rhombohedral Ta$_4$Co$_7$Ag in R-3m; PBEsol; V/N 13 A^3/atom
orthorhombic ordered Ge$_{0.5}$Si$_{0.5}$O$_2$ in C222$_1$, +1.5% biaxial strain in (010), no Poisson relaxation; PBEsol; ε$_s$ 5
CaMgV4O10 in Amm2; Hartree-Fock; magnetic moment per atom 0.2 μ_B/atom
hexagonal BaAs in P6$_3$/mmc; MACE-MPA-0 (machine-learned potential); G$_{VRH}$ 20.98 GPa; Young's modulus E in the Hill approximation 53.79 GPa; elastic constant C$_{11}$ 67.95 GPa; elastic constant C$_{12}$ 36.65 GPa; elastic constant C$_{13}$ 18.61 GPa; elastic constant C$_{33}$ 86.42 GPa
tetragonal TaTi$_5$Pt$_2$ in P-4m2; PBEsol; V/N 16 A^3/atom
SrSnS2 in Amm2; MACE-MPA-0 (machine-learned potential) (remark: doubtful: it includes the strain energy of another functional's geometry); formation energy from the elements -1.3 eV per atom
orthorhombic Cs$_2$HfI$_3$Cl$_3$ in Fmm2; r2SCAN; formation energy from the elements -2.0 eV per atom
rhombohedral FeCu$_2$Al$_4$ in R3m, R3m ordering, 75% unlike pairs; r2SCAN (remark: doubtful: the average over energy may be far from the value at the Fermi level itself, and can even change the other way); electronic density of states near the Fermi level (within about 0.4 eV) 0.371 states/eV per atom
tetragonal MgAg$_2$GeS$_4$ in I-42m; PET-OMat-S (machine-learned potential); elastic constant C$_{44}$ 24.80 GPa; VRH Poisson's ratio 0.355; polycrystalline longitudinal sound velocity 4.451 km s⁻¹; polycrystalline shear wave velocity 2.109 km s⁻¹; Debye temperature (elastic) 248.8 K
monoclinic TiMnO$_4$ in P2$_1$/c; WC; calculated E$_g$ (direct) 0.686 eV
NbRu4Mo5 in P4/mmm; PET-OMat-S (machine-learned potential) (remark: without LO-TO splitting); highest Γ-point phonon frequency 229 cm^-1
rhombohedral Bi2Se3 in R-3m, +1% uniaxial strain along [11-20], other dimensions held; rev-vdW-DF2; strain-induced change in total energy 0.696 meV per atom; axial stress under uniaxial loading (tensile positive) 0.805 GPa